Task: estimate the r²SCAN result for RbPaS₃ [Pm-3m, no. 221].
Answer: average sound velocity vm 2.88 km s⁻¹, maximum sound velocity over all directions 5.74 km s⁻¹, minimum sound velocity over all directions 2.10 km s⁻¹, characteristic acoustic impedance of the polycrystalline material 23.0 MRayl and Cahill minimum thermal conductivity κ_min at 300 K 0.57 W/m-K

Task: estimate the r²SCAN result for RhF₆ [R-3, no. 148].
Answer: average sound velocity vm 1.34 km s⁻¹, maximum sound velocity over all directions 2.29 km s⁻¹, minimum sound velocity over all directions 1.05 km s⁻¹, characteristic acoustic impedance of the polycrystalline material 7.6 MRayl and Cahill minimum thermal conductivity κ_min at 300 K 0.42 W/m-K

Task: estimate the r²SCAN result for Cs₂MgSn [Cmcm, no. 63].
Answer: average sound velocity vm 1.30 km s⁻¹, maximum sound velocity over all directions 2.70 km s⁻¹, minimum sound velocity over all directions 0.80 km s⁻¹, characteristic acoustic impedance of the polycrystalline material 8.0 MRayl and Cahill minimum thermal conductivity κ_min at 300 K 0.20 W/m-K

Task: estimate the r²SCAN result for TiCu3 [Pmmn] (remark: metallic, and in good metals electrons carry most of the heat).
Answer: average sound velocity vm 3.02 km s⁻¹, maximum sound velocity over all directions 6.10 km s⁻¹, minimum sound velocity over all directions 2.23 km s⁻¹, characteristic acoustic impedance of the polycrystalline material 43.1 MRayl and Cahill minimum thermal conductivity κ_min at 300 K 0.98 W/m-K